{"formula": "CsKC2(010) slab", "sg": "Pnma", "case": "slab thickness = 14.6 Å", "xc": "DFT-LDA", "electron affinity [eV]": 1.1}
{"formula": "Pt2CuAl", "sg": "Pmmm", "case": "neutral missing platinum atom, supercell size: 32 atoms, reference: pure elements", "xc": "r2SCAN+SOC", "remark": "doubtful: it includes the strain energy of another functional's geometry", "formation energy [eV]": 2.0}
{"formula": "α-magnesium sesquicarbide", "case": "sodium-for-magnesium substitution, 1 out of 16", "xc": "r2SCAN meta-GGA", "remark": "doubtful: the moment doesn't fit the electron count, so bands are partly filled on this k-mesh", "calculated widest gap near the Fermi level [eV]": 1.696, "calculated gap between filled and empty levels [eV]": 0.000}
{"formula": "GaAl4N2P3", "sg": "I-4m2", "case": "Pb substituting for Al (site 1 of 2), 1 in 20", "xc": "HSE06 hybrid DFT", "calculated gap between filled and empty levels [eV]": 0.167, "net spin moment of the cell [μB]": 1, "largest spin moment on one atom [μB]": 0.171}
{"formula": "W2Ni5Pt", "sg": "P-4m2", "case": "distant dopant pair", "xc": "WC", "remark": "doubtful: the average over energy may be far from the value at the Fermi level itself, and can even change the other way", "density of states within about 0.4 eV of the Fermi level [states/eV per atom]": 0.391}
{"formula": "GaPO2S2", "sg": "P1", "case": "arsenic-for-phosphorus substitution, 1 out of 6", "xc": "r2SCAN+D4+SOC", "remark": "doubtful: it includes the strain energy of another functional's geometry", "substitution energy [eV]": 2.4}
{"formula": "Be3ZnTe4", "sg": "P-43m", "xc": "DFT (PBEsol)", "volume [Å³ per atom]": 24}
{"formula": "ScZr2Al", "sg": "P4/mmm", "case": "manganese-for-zirconium substitution, 1 out of 16", "xc": "r2SCAN meta-GGA", "density of states within about 0.4 eV of the Fermi level [states/eV per atom]": 0.886, "spin polarisation near the Fermi level [%]": 1.27, "largest spin moment on one atom [μB]": 3.826}
{"formula": "cadmium telluride (CdTe)", "sg": "Pnma", "case": "(001) face, slab thickness = 11.5 Å", "xc": "r2SCAN meta-GGA", "ionization potential [eV]": 5.6, "experiment": "CdTe (phase not stated): ionisation energy 5.78 eV (photothreshold)"}
{"formula": "BaSbAsP", "sg": "Cm", "xc": "DFT (PBEsol)", "energy of mixing from BaAs2P and BaSb2P in the C2/m structure [meV/atom]": 13.52}
{"formula": "LiUN2", "sg": "I41/amd", "xc": "DFT (PBEsol)", "density of states within about 0.2 eV of the Fermi level [states/eV per atom]": 0.773, "spin polarisation near the Fermi level [%]": 95.68, "largest spin moment on one atom [μB]": 0.797}
{"formula": "Ta2Nb4As3P3", "sg": "C2", "case": "antimony-for-phosphorus substitution (next to 3 Nb and 3 Ta), 1 out of 9", "xc": "PET-OMAD-S+D3(BJ) (machine-learned potential)", "substitution energy [eV]": 2.5}
{"formula": "HfTiTe4(110) slab", "sg": "Imma", "case": "slab thickness = 5.5 Å", "xc": "r2SCAN meta-GGA", "electron affinity [eV]": 4.7}
{"formula": "SiGe3S4", "sg": "C2", "xc": "EV93", "hole mass (harmonic mean over directions) [m_e]": 0.370}
{"formula": "Ag2CuIn4(110) slab", "sg": "C2/m", "case": "slab thickness = 8.1 Å", "xc": "DFT (PBEsol)", "surface energy [J/m²]": 0.9}
{"formula": "Zr2Co2Au(100) slab", "sg": "P4/mbm", "case": "slab thickness = 3.4 Å", "xc": "HSE03", "work function [eV]": 3.9}
{"formula": "barium nickelate (BaNiO3)", "sg": "P63mc", "case": "silver-for-nickel substitution, 1 out of 6", "xc": "r2SCAN0", "remark": "doubtful: the run may have ended in a false, metastable or unconverged electronic or spin state", "calculated widest gap near the Fermi level [eV]": 1.535, "calculated gap between filled and empty levels [eV]": 0.000}
{"formula": "HfTa3C2As2(11-20) slab", "sg": "P3m1", "case": "slab thickness = 6.6 Å", "xc": "rev-vdW-DF2", "remark": "doubtful: it includes the strain energy of another functional's geometry", "surface energy [J/m²]": 2.6}
{"formula": "Mo4SSe2Te5", "sg": "Cm", "case": "bromine-for-selenium substitution (site 2 of 2), 1 out of 4", "xc": "SevenNet-0 (machine-learned potential)", "remark": "doubtful: it includes the strain energy of another functional's geometry", "substitution energy [eV]": 0.5}
{"formula": "Ca3Ta3WN7Cl", "sg": "Cm", "case": "middle pair", "xc": "PET-OMat-S (machine-learned potential)", "remark": "doubtful: the cells may differ in a second way, such as a distortion that only some of them made, so their differences needn't come from the stated change", "interaction energy of the pair (negative for attraction) [eV]": -2.416}
{"formula": "Sn2PtS5Se", "sg": "Cm", "xc": "DFT (PBEsol)", "remark": "doubtful: it includes the strain energy of another functional's geometry", "formation energy [eV per atom]": -0.5}
{"formula": "zinc-blende BePo", "sg": "F-43m", "case": "(110) surface, 6.2 Å film", "xc": "DFT (PBEsol)", "surface energy [J/m²]": 0.4}
{"formula": "Ti3Pt3Ge2Si(100) slab", "sg": "Imm2", "case": "slab thickness = 8.3 Å", "xc": "WC", "ionization potential [eV]": 4.0}
{"formula": "zinc-blende ZnO", "case": "lead-for-zinc substitution, 12.5% Pb-doped", "xc": "HSE06 hybrid DFT", "calculated widest gap near the Fermi level [eV]": 1.737, "calculated gap between filled and empty levels [eV]": 1.737, "experiment": "undoped ZnO (zinc blende, F-43m): band gap 3.27 eV"}
{"formula": "Sr6AgCu", "sg": "P-31c", "case": "Pt substituting for Ag, 1 in 4", "xc": "r2SCAN meta-GGA", "substitution energy [eV]": -1.9}
{"formula": "BaCoGa6", "sg": "P4/mmm", "xc": "HSE06 hybrid DFT", "density of states within about 0.4 eV of the Fermi level [states/eV per atom]": 0.330}
{"formula": "Ge2MnTe4", "sg": "R-3m", "case": "Sn substituting for Mn, 1 in 4", "xc": "r2SCAN+rVV10", "lattice constant a [Å]": 4.029, "lattice constant c [Å]": 41.44, "mean distance from the doped site to its 6 nearest neighbours [Å]": 2.931, "change in volume per atom [%]": 2.037}
{"formula": "Tl2ReCl6", "sg": "Fm-3m", "xc": "r2SCAN meta-GGA", "remark": "not the ground state", "largest spin moment on one atom [μB]": 2.038}
{"formula": "La2OSe2", "sg": "Cmc21", "xc": "HISS", "calculated band gap [eV]": 3.0}
{"formula": "RbAgH2Br4(010) slab", "sg": "I222", "case": "slab thickness = 8.1 Å", "xc": "r2SCAN+D3(BJ)-ATM", "remark": "doubtful: the cells may differ in a second way, such as a distortion that only some of them made, so their differences needn't come from the stated change", "surface energy [J/m²]": 0.1}
{"formula": "BaMgAg2In(100) slab", "sg": "I-4m2", "case": "slab thickness = 4.5 Å", "xc": "DFT-LDA", "remark": "doubtful", "density of states within about 0.2 eV of the Fermi level [states/eV per atom]": 0.479}
{"formula": "LaPtSbO6", "sg": "P312", "xc": "HSE06 hybrid DFT", "calculated widest gap near the Fermi level [eV]": 4.159, "calculated gap between filled and empty levels [eV]": 4.159}